Calculated properties

Task: estimate the r2SCAN meta-GGA result for Ca2LaGe4(110) surface in Immm, no. 71.
Answer: electron work function 3.37 eV

Task: estimate the r2SCAN meta-GGA result for Tm3Pt5 in Cmcm, no. 63.
Answer: formation energy -1.33 eV per atom

Task: estimate the r2SCAN+rVV10 result for ordered ZnTe0.2S0.8 in I-4m2, no. 119.
Answer: volumetric mass density 4.62 g/cc, formation energy with respect to competing phases 40 meV atom⁻¹ and atomisation energy per atom 3.17 eV per atom

Task: estimate the r2SCAN+U result for ordered Ba0.5Sr0.5Fe2O4 in P-31m, no. 162.
Answer: net spin moment 0.00 μB/atom